First-principles data

BaAu2O2 in Fddd, Sr substituting for Ba, 1 in 6 by AM05 (remark: doubtful: it includes the strain energy of another functional's geometry) -> substitution energy E_sub 0.20 eV
tetragonal Sc3Ir2Zn intermetallic in P4/mmm, (110) face, 9.0 Å film by SG4 -> work function φ 3.82 eV
trigonal magnesium cadmium selenide MgCdSe2 in P3m1, As_Se (site 5 of 6), 1 in 24 by PBEsol (remark: doubtful: the moment doesn't fit the electron count, so bands are partly filled on this k-mesh) -> net magnetic moment of the simulation cell (spin only) 0.787 μB, largest on-site spin moment 0.335 μB
delta-WN in P-6m2, Cd substituting for W, 1 in 18 by r2SCAN -> cell parameter a 2.861 Å, c 2.930 Å, doped-site bond distance d_avg, averaged over the 6 nearest neighbours 2.345 Å, volume change per atom 1.996 %
perovskite Ti3AlC, Sc_Ti, 1 in 24 by r2SCAN -> cell parameter a 4.180 Å, doped-site bond distance d_avg, averaged over the 2 nearest neighbours 2.147 Å, volume change per atom 0.911 %
hexagonal Zr3RhPd2Al3 intermetallic in P-62m by r2SCAN -> cell parameter a 7.089 Å, c 3.630 Å, ρ_calc 7.046 g cm⁻³, average nearest-neighbor distance 2.670 Å, shortest interatomic distance d_min 2.543 Å
BaPtZn in P63/mmc, (11-20) surface, 8.8 Å film by PBEsol -> computed band gap 0.00 eV
rhombohedral palladium thallium selenide Pd3Tl2Se2 in R-3m by r2SCAN -> density of electronic states g(E) within roughly 0.4 eV on either side of the Fermi level 0.516 states/eV per atom, G_Hill 17.36 GPa, isotropic Young's modulus in the Voigt–Reuss–Hill (VRH) scheme 47.05 GPa, elastic stiffness coefficient c11 85.18 GPa, elastic stiffness coefficient c12 57.16 GPa, elastic stiffness coefficient c13 36.30 GPa
monoclinic TaW2Mo8 intermetallic in C2/m, (110) face, 12.4 Å film by HISS (remark: doubtful: it includes the strain energy of another functional's geometry) -> surface formation energy 3.87 J m⁻²
tetragonal Bi5 La8 Si1 in I-4, neutral O_i, 28-atom cell, from the pure elements by PBEsol -> defect formation energy -4.52 eV
PtSe2 in R-3m, sheet, 2 layers by r2SCAN+D3(BJ) -> computed band gap 0.96 eV [observed: PtSe2 (1T, P-3m1): band gap = 1.79 eV (monolayer, scanning tunneling spectroscopy)]
orthorhombic strontium magnesium germanide SrMgGe3 (001) surface in Cmcm, 8.1 Å film by HSE06 (remark: doubtful: it includes the strain energy of another functional's geometry) -> surface formation energy 0.72 J m⁻²